Computed values

Crystal, Space group, Method, Remark, Result
Zr9Pt11, I4/m, "r2SCAN, for the best-conducting or the mean polarisation", above a zero of ε1 at 1.66 eV that is too damped to count, lowest plasmon energy ħω_p (highest-conductivity or averaged polarization) 13.11 eV
Ti4SiN3, "P6_3/mmc, No. 194", "phonons alone in r2SCAN, at 300 K", -, "r2SCAN electron mean free path at room temperature, including any spin-orbit correction 3.4 nm; phonon contribution to the electrical resistivity at room temperature 36.88 μΩ-cm"